compound & symmetry & system & theory & remark & substitution energy E_sub [eV] \\
\hline
SrCu2SnSb2 & P-3m1, #164 & point defect P_Sb, 1-in-8 replacement & AM05 & doubtful: it includes the strain energy of another functional's geometry & -0.31 \\
TaRuRh2 & P4/mmm, #123 & point defect Ir_Ru, 1-in-8 replacement & r²SCAN+SOC & doubtful: it includes the strain energy of another functional's geometry & -0.75 \\
alpha-trigermanium tetranitride & - & point defect Mn_Ge (site 2 of 2), 1-in-12 replacement & DFT (r2SCAN) & - & 0.95 \\
AlB2-type scandium diboride & - & point defect Ca_Sc, 1-in-8 replacement & PET-OMAD-S (machine-learned potential) & - & 2.78 \\